Relaxed structures from a DFT study of atomic N adsorbed on Ru(0001) precovered with 1.3 cod per nm²

They can include metastable forms and reference structures, such as a clean host or a free molecule. Learned potentials proposed many of the starting structures, and made any amorphous part.

A slab (C16H24NRu100), relaxed in rev-vdW-DF2 with the first 50 atoms held:
141
Lattice="13.5531 0 0 -6.7765 11.7373 0 0 0 25" pbc="T T F"
Ru 0 1.565 6
Ru 2.711 1.565 6
Ru 5.421 1.565 6
Ru 8.132 1.565 6
Ru 10.842 1.565 6
Ru -1.355 3.912 6
Ru 1.355 3.912 6
Ru 4.066 3.912 6
Ru 6.777 3.912 6
Ru 9.487 3.912 6
Ru -2.711 6.26 6
Ru 0 6.26 6
Ru 2.711 6.26 6
Ru 5.421 6.26 6
Ru 8.132 6.26 6
Ru -4.066 8.607 6
Ru -1.355 8.607 6
Ru 1.355 8.607 6
Ru 4.066 8.607 6
Ru 6.776 8.607 6
Ru -5.421 10.955 6
Ru -2.711 10.955 6
Ru 0 10.955 6
Ru 2.711 10.955 6
Ru 5.421 10.955 6
Ru 1.355 0.782 8.138
Ru 4.066 0.782 8.138
Ru 6.777 0.782 8.138
Ru 9.487 0.782 8.138
Ru 12.198 0.782 8.138
Ru 0 3.13 8.138
Ru 2.711 3.13 8.138
Ru 5.421 3.13 8.138
Ru 8.132 3.13 8.138
Ru 10.843 3.13 8.138
Ru -1.355 5.477 8.138
Ru 1.355 5.477 8.138
Ru 4.066 5.477 8.138
Ru 6.777 5.477 8.138
Ru 9.487 5.477 8.138
Ru -2.711 7.825 8.138
Ru 0 7.825 8.138
Ru 2.711 7.825 8.138
Ru 5.421 7.825 8.138
Ru 8.132 7.825 8.138
Ru -4.066 10.172 8.138
Ru -1.355 10.172 8.138
Ru 1.355 10.172 8.138
Ru 4.066 10.172 8.138
Ru 6.777 10.172 8.138
Ru 10.843 1.569 10.226
Ru -0.014 1.56 10.294
Ru 2.704 1.559 10.269
Ru 5.423 1.564 10.259
Ru 8.131 1.559 10.282
Ru -1.362 3.911 10.282
Ru 1.36 3.912 10.267
Ru 4.061 3.913 10.259
Ru 6.766 3.914 10.274
Ru 9.491 3.905 10.29
Ru 8.132 6.246 10.257
Ru -2.712 6.262 10.26
Ru 0.004 6.256 10.265
Ru 2.705 6.278 10.266
Ru 5.416 6.257 10.257
Ru -4.07 8.619 10.272
Ru -1.379 8.613 10.27
Ru 1.372 8.592 10.263
Ru 4.046 8.587 10.266
Ru 6.782 8.613 10.267
Ru -5.405 10.938 10.274
Ru -2.728 10.948 10.265
Ru -0.003 10.948 10.269
Ru 2.703 10.944 10.299
Ru 5.412 10.963 10.299
Ru 1.313 0.846 12.335
Ru 6.813 0.79 12.329
Ru 2.707 3.134 12.32
Ru 5.411 3.135 12.326
Ru 0.067 3.157 12.324
Ru 8.058 3.157 12.329
Ru 4.106 5.414 12.324
Ru -1.389 5.473 12.324
Ru 6.804 5.454 12.315
Ru 9.495 5.451 12.332
Ru -2.671 7.774 12.322
Ru -0.023 7.819 12.343
Ru 5.427 7.767 12.338
Ru 8.124 7.786 12.346
Ru 1.326 10.226 12.33
Ru 4.037 0.825 12.354
Ru 9.409 0.75 12.397
Ru 12.252 0.752 12.403
Ru 10.843 3.209 12.406
Ru 1.362 5.447 12.371
Ru 4.036 10.133 12.353
Ru -1.368 10.153 12.363
Ru 6.788 10.222 12.361
Ru 2.706 7.82 12.827
Ru -4.074 10.17 12.821
N 10.828 1.566 13.403
H 4.313 0.753 14.177
H -0.046 7.606 14.198
H 7.956 7.882 14.205
H 5.496 7.977 14.172
H 6.861 9.905 14.249
H 4.318 9.955 14.227
H -1.368 10.499 14.209
H 1.104 5.654 14.251
C 1.103 7.805 14.336
C 4.341 7.799 14.32
C -4.856 8.778 14.337
C -3.22 11.588 14.316
C 1.826 6.547 14.406
C 3.616 9.05 14.409
C -5.559 10.045 14.422
C -2.512 10.326 14.381
H 4.798 5.812 14.922
H -3.349 7.397 14.923
H 2.098 1.248 14.978
H 0.675 9.795 14.958
C 2.533 0.302 15.346
C 4.214 6.662 15.321
C -3.795 8.326 15.325
C 1.246 8.933 15.346
C 2.767 6.212 15.559
C -2.689 9.365 15.554
C 2.697 9.372 15.582
C -5.368 11.02 15.58
H 2.752 5.123 15.719
H -1.738 8.841 15.738
H -6.313 11.562 15.742
H 2.719 10.458 15.763
H 3.048 0.546 16.296
H 4.701 6.946 16.276
H -4.272 8.043 16.285
H 0.765 8.644 16.302
H 2.361 6.67 16.479
H 3.108 8.893 16.487
H -2.893 9.96 16.461
H -5.181 10.434 16.497

A slab (C16H24NRu100), relaxed in rev-vdW-DF2 with the first 50 atoms held:
141
Lattice="13.5531 0 0 -6.7765 11.7373 0 0 0 25" pbc="T T F"
Ru 0 1.565 6
Ru 2.711 1.565 6
Ru 5.421 1.565 6
Ru 8.132 1.565 6
Ru 10.842 1.565 6
Ru -1.355 3.912 6
Ru 1.355 3.912 6
Ru 4.066 3.912 6
Ru 6.777 3.912 6
Ru 9.487 3.912 6
Ru -2.711 6.26 6
Ru 0 6.26 6
Ru 2.711 6.26 6
Ru 5.421 6.26 6
Ru 8.132 6.26 6
Ru -4.066 8.607 6
Ru -1.355 8.607 6
Ru 1.355 8.607 6
Ru 4.066 8.607 6
Ru 6.776 8.607 6
Ru -5.421 10.955 6
Ru -2.711 10.955 6
Ru 0 10.955 6
Ru 2.711 10.955 6
Ru 5.421 10.955 6
Ru 1.355 0.782 8.138
Ru 4.066 0.782 8.138
Ru 6.777 0.782 8.138
Ru 9.487 0.782 8.138
Ru 12.198 0.782 8.138
Ru 0 3.13 8.138
Ru 2.711 3.13 8.138
Ru 5.421 3.13 8.138
Ru 8.132 3.13 8.138
Ru 10.843 3.13 8.138
Ru -1.355 5.477 8.138
Ru 1.355 5.477 8.138
Ru 4.066 5.477 8.138
Ru 6.777 5.477 8.138
Ru 9.487 5.477 8.138
Ru -2.711 7.825 8.138
Ru 0 7.825 8.138
Ru 2.711 7.825 8.138
Ru 5.421 7.825 8.138
Ru 8.132 7.825 8.138
Ru -4.066 10.172 8.138
Ru -1.355 10.172 8.138
Ru 1.355 10.172 8.138
Ru 4.066 10.172 8.138
Ru 6.777 10.172 8.138
Ru 10.846 1.571 10.232
Ru 2.718 6.268 10.242
Ru -2.722 10.959 10.247
Ru 0.009 1.559 10.287
Ru 2.712 1.559 10.282
Ru 5.405 1.562 10.274
Ru 8.139 1.568 10.287
Ru -1.358 3.91 10.308
Ru 1.354 3.929 10.281
Ru 4.071 3.91 10.276
Ru 6.773 3.922 10.278
Ru 9.501 3.911 10.283
Ru -2.703 6.262 10.274
Ru 0.008 6.268 10.28
Ru 5.418 6.274 10.256
Ru 8.129 6.264 10.264
Ru -4.063 8.6 10.278
Ru -1.349 8.611 10.282
Ru 1.372 8.602 10.279
Ru 4.057 8.592 10.274
Ru 6.768 8.603 10.281
Ru -5.417 10.966 10.276
Ru -0.005 10.953 10.28
Ru 2.7 10.967 10.288
Ru 5.43 10.968 10.264
Ru 6.819 0.813 12.327
Ru 2.73 3.145 12.319
Ru 5.469 3.139 12.321
Ru 0.039 3.172 12.333
Ru 8.076 3.178 12.327
Ru 1.341 5.507 12.338
Ru 4.098 5.474 12.323
Ru 6.798 5.466 12.317
Ru 9.494 5.483 12.34
Ru -2.701 7.795 12.334
Ru -0.034 7.848 12.33
Ru 8.179 7.803 12.321
Ru -4.071 10.154 12.331
Ru 1.33 10.197 12.331
Ru 4.047 10.151 12.306
Ru 6.787 10.17 12.321
Ru 9.403 0.757 12.405
Ru 12.235 0.76 12.371
Ru 10.835 3.228 12.415
Ru -1.355 5.492 12.35
Ru -1.351 10.171 12.351
Ru 1.326 0.814 12.505
Ru 4.088 0.805 12.464
Ru 2.702 7.844 12.486
Ru 5.465 7.861 12.478
N 10.842 1.569 13.398
H 2.832 3.487 14.248
H -4.135 9.776 14.245
H 3.964 10.582 14.216
H 4.258 5.16 14.253
C 5.539 9.005 14.335
C -2.579 11.38 14.319
C 1.299 1.907 14.416
H 1.77 6.064 14.424
C 2.675 6.728 14.383
H 6.453 9.667 14.351
H -1.655 10.725 14.35
H 0.392 2.561 14.471
C 0.989 0.522 14.649
C 4.539 1.022 14.579
C 5.896 7.633 14.599
C 2.334 8.105 14.623
H 5.623 1.175 14.696
H 6.982 7.484 14.712
H 1.252 8.261 14.747
H -0.087 0.35 14.788
C 4.364 9.771 14.915
C -3.737 10.609 14.925
C 2.491 2.665 14.962
C 3.867 5.979 14.951
C 3.766 1.982 15.47
C 5.119 6.679 15.487
C 3.127 9.073 15.486
C -4.961 11.315 15.511
H 4.461 2.807 15.705
H -3.307 9.965 15.719
H 4.772 10.433 15.706
H 2.106 3.302 15.786
H 3.476 5.343 15.773
H 5.813 5.862 15.752
H 2.437 9.892 15.753
H -5.635 10.502 15.836
H 2.103 0.095 16.442
H 3.558 1.496 16.44
H 4.878 7.181 16.441
H 3.388 8.584 16.442

A slab (C16H24NRu100), relaxed in rev-vdW-DF2 with the first 50 atoms held:
141
Lattice="13.5531 0 0 -6.7765 11.7373 0 0 0 25" pbc="T T F"
Ru 0 1.565 6
Ru 2.711 1.565 6
Ru 5.421 1.565 6
Ru 8.132 1.565 6
Ru 10.842 1.565 6
Ru -1.355 3.912 6
Ru 1.355 3.912 6
Ru 4.066 3.912 6
Ru 6.777 3.912 6
Ru 9.487 3.912 6
Ru -2.711 6.26 6
Ru 0 6.26 6
Ru 2.711 6.26 6
Ru 5.421 6.26 6
Ru 8.132 6.26 6
Ru -4.066 8.607 6
Ru -1.355 8.607 6
Ru 1.355 8.607 6
Ru 4.066 8.607 6
Ru 6.776 8.607 6
Ru -5.421 10.955 6
Ru -2.711 10.955 6
Ru 0 10.955 6
Ru 2.711 10.955 6
Ru 5.421 10.955 6
Ru 1.355 0.782 8.138
Ru 4.066 0.782 8.138
Ru 6.777 0.782 8.138
Ru 9.487 0.782 8.138
Ru 12.198 0.782 8.138
Ru 0 3.13 8.138
Ru 2.711 3.13 8.138
Ru 5.421 3.13 8.138
Ru 8.132 3.13 8.138
Ru 10.843 3.13 8.138
Ru -1.355 5.477 8.138
Ru 1.355 5.477 8.138
Ru 4.066 5.477 8.138
Ru 6.777 5.477 8.138
Ru 9.487 5.477 8.138
Ru -2.711 7.825 8.138
Ru 0 7.825 8.138
Ru 2.711 7.825 8.138
Ru 5.421 7.825 8.138
Ru 8.132 7.825 8.138
Ru -4.066 10.172 8.138
Ru -1.355 10.172 8.138
Ru 1.355 10.172 8.138
Ru 4.066 10.172 8.138
Ru 6.777 10.172 8.138
Ru 10.843 1.567 10.231
Ru -0.01 1.564 10.284
Ru 2.708 1.568 10.277
Ru 5.435 1.566 10.262
Ru 8.142 1.557 10.278
Ru -1.357 3.912 10.29
Ru 1.367 3.924 10.27
Ru 4.063 3.934 10.26
Ru 6.766 3.929 10.271
Ru 9.505 3.915 10.284
Ru 5.397 6.247 10.262
Ru -2.708 6.263 10.265
Ru 0.004 6.265 10.262
Ru 2.732 6.256 10.262
Ru 8.133 6.262 10.263
Ru -4.061 8.625 10.267
Ru -1.361 8.614 10.278
Ru 1.345 8.614 10.262
Ru 4.062 8.601 10.262
Ru 6.788 8.619 10.277
Ru -5.402 10.948 10.281
Ru -2.73 10.947 10.263
Ru 0.007 10.965 10.274
Ru 2.719 10.961 10.276
Ru 5.425 10.964 10.285
Ru 4.102 0.755 12.331
Ru 6.811 0.802 12.33
Ru 5.481 3.125 12.346
Ru 0.047 3.166 12.316
Ru 8.102 3.168 12.31
Ru 9.48 5.439 12.333
Ru -1.337 5.482 12.337
Ru 1.289 5.468 12.326
Ru 6.856 5.474 12.321
Ru -0.007 7.834 12.317
Ru 5.423 7.827 12.348
Ru 4.082 10.127 12.312
Ru -1.287 10.164 12.328
Ru 1.347 10.169 12.33
Ru 6.706 10.175 12.332
Ru 9.417 0.74 12.406
Ru 12.255 0.745 12.405
Ru 1.328 0.792 12.372
Ru 2.669 3.163 12.358
Ru 10.844 3.22 12.408
Ru -2.657 7.834 12.38
Ru 8.113 7.837 12.355
Ru 2.683 7.86 12.36
Ru 4.079 5.47 12.821
Ru -4.047 10.177 12.825
N 10.839 1.57 13.398
H 3.974 0.869 14.181
H 2.969 3.005 14.218
H 5.275 2.968 14.182
H -2.972 7.638 14.223
H 8.307 7.628 14.171
H 5.119 7.913 14.239
H 2.856 7.979 14.199
H 1.676 0.857 14.278
C 4.855 4.059 14.326
C 3.247 6.873 14.32
C -4.832 8.733 14.318
C -3.225 11.524 14.334
C 3.406 4.067 14.39
C 4.694 6.852 14.41
C -3.384 8.723 14.382
C -4.673 11.538 14.436
H 1.292 6.274 14.909
H -1.269 10.922 14.914
H 6.792 4.632 14.983
H 6.79 9.311 14.993
C 2.319 6.19 15.312
C -2.295 10.836 15.32
C 5.756 4.724 15.354
C 7.829 9.394 15.357
C 2.649 4.71 15.549
C -2.626 9.355 15.546
C 5.426 6.205 15.583
C -5.405 10.876 15.597
H 1.711 4.156 15.707
H -1.689 8.797 15.7
H 6.359 6.757 15.773
H -6.344 11.421 15.779
H 5.717 4.16 16.308
H 2.318 6.752 16.267
H 7.876 8.825 16.308
H -2.289 11.389 16.281
H 3.248 4.585 16.468
H 4.804 6.331 16.487
H -3.225 9.224 16.464
H -4.79 10.998 16.507

A slab (C16H24NRu100), relaxed in rev-vdW-DF2 with the first 50 atoms held:
141
Lattice="13.5531 0 0 -6.7765 11.7373 0 0 0 25" pbc="T T F"
Ru 0 1.565 6
Ru 2.711 1.565 6
Ru 5.421 1.565 6
Ru 8.132 1.565 6
Ru 10.842 1.565 6
Ru -1.355 3.912 6
Ru 1.355 3.912 6
Ru 4.066 3.912 6
Ru 6.777 3.912 6
Ru 9.487 3.912 6
Ru -2.711 6.26 6
Ru 0 6.26 6
Ru 2.711 6.26 6
Ru 5.421 6.26 6
Ru 8.132 6.26 6
Ru -4.066 8.607 6
Ru -1.355 8.607 6
Ru 1.355 8.607 6
Ru 4.066 8.607 6
Ru 6.776 8.607 6
Ru -5.421 10.955 6
Ru -2.711 10.955 6
Ru 0 10.955 6
Ru 2.711 10.955 6
Ru 5.421 10.955 6
Ru 1.355 0.782 8.138
Ru 4.066 0.782 8.138
Ru 6.777 0.782 8.138
Ru 9.487 0.782 8.138
Ru 12.198 0.782 8.138
Ru 0 3.13 8.138
Ru 2.711 3.13 8.138
Ru 5.421 3.13 8.138
Ru 8.132 3.13 8.138
Ru 10.843 3.13 8.138
Ru -1.355 5.477 8.138
Ru 1.355 5.477 8.138
Ru 4.066 5.477 8.138
Ru 6.777 5.477 8.138
Ru 9.487 5.477 8.138
Ru -2.711 7.825 8.138
Ru 0 7.825 8.138
Ru 2.711 7.825 8.138
Ru 5.421 7.825 8.138
Ru 8.132 7.825 8.138
Ru -4.066 10.172 8.138
Ru -1.355 10.172 8.138
Ru 1.355 10.172 8.138
Ru 4.066 10.172 8.138
Ru 6.777 10.172 8.138
Ru 10.846 1.564 10.226
Ru 6.761 3.914 10.244
Ru -0.008 1.557 10.287
Ru 2.711 1.557 10.28
Ru 5.411 1.575 10.282
Ru 8.133 1.565 10.293
Ru -1.363 3.907 10.308
Ru 1.356 3.914 10.272
Ru 4.077 3.91 10.277
Ru 9.49 3.906 10.302
Ru 0.004 6.249 10.289
Ru 5.414 6.249 10.256
Ru -2.711 6.268 10.28
Ru 2.724 6.251 10.271
Ru 8.141 6.27 10.263
Ru -4.06 8.604 10.259
Ru -1.353 8.609 10.276
Ru 1.364 8.608 10.28
Ru 4.068 8.591 10.264
Ru 6.776 8.604 10.272
Ru -2.711 10.946 10.252
Ru -0.015 10.941 10.278
Ru -5.431 10.959 10.267
Ru 2.707 10.963 10.291
Ru 5.422 10.964 10.282
Ru 4.053 0.749 12.333
Ru 1.325 0.781 12.33
Ru 6.816 0.765 12.312
Ru 0.044 3.148 12.328
Ru 2.695 3.083 12.327
Ru 8.076 3.162 12.34
Ru 9.484 5.441 12.322
Ru 1.361 5.466 12.344
Ru 6.794 5.498 12.325
Ru 0.038 7.825 12.329
Ru 8.108 7.835 12.309
Ru 2.711 7.871 12.323
Ru 5.439 7.851 12.317
Ru 4.07 10.098 12.323
Ru -4.094 10.161 12.331
Ru 1.394 10.196 12.337
Ru 6.759 10.164 12.334
Ru 9.424 0.741 12.406
Ru 12.267 0.737 12.414
Ru 10.834 3.2 12.413
Ru -1.37 5.445 12.357
Ru 5.417 3.104 12.493
Ru 4.022 5.497 12.463
Ru -2.705 7.779 12.463
Ru -1.335 10.158 12.466
N 10.846 1.557 13.408
H 7.035 5.845 14.217
H -4.5 10.243 14.222
H 2.448 2.87 14.275
H 0.37 7.722 14.265
C -2.325 10.77 14.327
H 4.32 0.152 14.352
H 7.462 3.239 14.394
C 6.431 3.694 14.352
C 3.018 5.019 14.355
H 1.982 5.469 14.383
H -1.661 6.034 14.4
C -1.78 7.154 14.358
C 5.416 2.71 14.636
C 4.033 6.017 14.579
C -3.151 7.542 14.58
C -0.963 10.385 14.602
H -3.821 6.673 14.694
H 3.621 7.034 14.68
H -0.286 11.243 14.728
H 5.843 1.71 14.795
C 6.498 5.103 14.911
C -3.579 10.136 14.903
C 2.96 3.629 14.959
C -0.543 7.8 14.951
C 5.271 5.847 15.446
C -3.612 8.704 15.446
C 4.201 2.933 15.522
C -0.539 9.23 15.495
H 7.255 5.08 15.723
H 5.631 6.866 15.674
H -4.673 8.516 15.686
H -3.926 10.807 15.716
H 3.85 1.935 15.84
H 2.197 3.665 15.764
H -0.196 7.129 15.765
H 0.508 9.426 15.783
H 4.977 5.416 16.42
H -3.081 8.669 16.413
H -1.115 9.267 16.437
H 4.515 3.436 16.453

A slab (C16H24Ru100), relaxed in rev-vdW-DF2 with the first 50 atoms held:
140
Lattice="13.5531 0 0 -6.7765 11.7373 0 0 0 25" pbc="T T F"
Ru 0 1.565 6
Ru 2.711 1.565 6
Ru 5.421 1.565 6
Ru 8.132 1.565 6
Ru 10.842 1.565 6
Ru -1.355 3.912 6
Ru 1.355 3.912 6
Ru 4.066 3.912 6
Ru 6.777 3.912 6
Ru 9.487 3.912 6
Ru -2.711 6.26 6
Ru 0 6.26 6
Ru 2.711 6.26 6
Ru 5.421 6.26 6
Ru 8.132 6.26 6
Ru -4.066 8.607 6
Ru -1.355 8.607 6
Ru 1.355 8.607 6
Ru 4.066 8.607 6
Ru 6.776 8.607 6
Ru -5.421 10.955 6
Ru -2.711 10.955 6
Ru 0 10.955 6
Ru 2.711 10.955 6
Ru 5.421 10.955 6
Ru 1.355 0.782 8.138
Ru 4.066 0.782 8.138
Ru 6.777 0.782 8.138
Ru 9.487 0.782 8.138
Ru 12.198 0.782 8.138
Ru 0 3.13 8.138
Ru 2.711 3.13 8.138
Ru 5.421 3.13 8.138
Ru 8.132 3.13 8.138
Ru 10.843 3.13 8.138
Ru -1.355 5.477 8.138
Ru 1.355 5.477 8.138
Ru 4.066 5.477 8.138
Ru 6.777 5.477 8.138
Ru 9.487 5.477 8.138
Ru -2.711 7.825 8.138
Ru 0 7.825 8.138
Ru 2.711 7.825 8.138
Ru 5.421 7.825 8.138
Ru 8.132 7.825 8.138
Ru -4.066 10.172 8.138
Ru -1.355 10.172 8.138
Ru 1.355 10.172 8.138
Ru 4.066 10.172 8.138
Ru 6.777 10.172 8.138
Ru 6.767 3.912 10.248
Ru -0.002 1.563 10.273
Ru 2.71 1.559 10.281
Ru 5.414 1.575 10.281
Ru 8.128 1.57 10.277
Ru 10.844 1.564 10.271
Ru -1.356 3.909 10.293
Ru 1.347 3.911 10.272
Ru 4.077 3.909 10.278
Ru 9.484 3.906 10.286
Ru 0.003 6.25 10.289
Ru -2.712 6.268 10.286
Ru 2.723 6.251 10.274
Ru 5.413 6.251 10.256
Ru 8.141 6.266 10.263
Ru -4.061 8.605 10.259
Ru -1.354 8.61 10.276
Ru 1.363 8.609 10.279
Ru 4.068 8.6 10.266
Ru 6.773 8.603 10.274
Ru -2.712 10.947 10.252
Ru -0.014 10.941 10.282
Ru -5.433 10.959 10.273
Ru 2.709 10.958 10.278
Ru 5.418 10.957 10.271
Ru 4.056 0.747 12.331
Ru 1.321 0.779 12.325
Ru 6.82 0.764 12.31
Ru 9.487 0.776 12.337
Ru 12.202 0.78 12.343
Ru -0.024 3.106 12.337
Ru 2.692 3.087 12.33
Ru 10.84 3.115 12.342
Ru 9.482 5.438 12.318
Ru 1.364 5.465 12.344
Ru 6.789 5.498 12.329
Ru 0.041 7.825 12.328
Ru 5.436 7.848 12.318
Ru 8.108 7.834 12.308
Ru 2.712 7.871 12.323
Ru -4.097 10.162 12.331
Ru 1.395 10.196 12.334
Ru 4.068 10.168 12.335
Ru 6.754 10.165 12.331
Ru 8.136 3.126 12.352
Ru -1.374 5.444 12.354
Ru 5.418 3.1 12.482
Ru 4.021 5.496 12.462
Ru -2.703 7.774 12.462
Ru -1.335 10.156 12.469
H 7.016 5.864 14.213
H -4.494 10.227 14.232
H 2.45 2.837 14.257
C 6.432 3.704 14.349
C 3.003 5 14.338
C -1.778 7.138 14.35
H 0.373 7.698 14.263
C -2.321 10.754 14.336
H 4.323 0.135 14.362
H 7.465 3.258 14.397
H 1.963 5.446 14.372
H -1.658 6.016 14.388
C 5.422 2.714 14.627
C 4.011 6.008 14.573
C -3.149 7.524 14.577
C -0.959 10.369 14.606
H -3.819 6.656 14.689
H 3.587 7.019 14.681
H -0.281 11.226 14.733
H 5.856 1.718 14.787
C 2.954 3.608 14.938
C 6.484 5.115 14.905
C -0.541 7.781 14.947
C -3.574 10.117 14.912
C 5.248 5.846 15.441
C -3.605 8.683 15.449
C 4.199 2.925 15.507
C -0.532 9.211 15.493
H 2.186 3.634 15.739
H 7.241 5.1 15.718
H 5.598 6.868 15.672
H -4.665 8.494 15.695
H -3.918 10.785 15.73
H 3.858 1.923 15.822
H -0.198 7.109 15.762
H 0.518 9.404 15.776
H 4.503 3.431 16.44
H 4.959 5.41 16.414
H -3.068 8.644 16.414
H -1.102 9.247 16.438
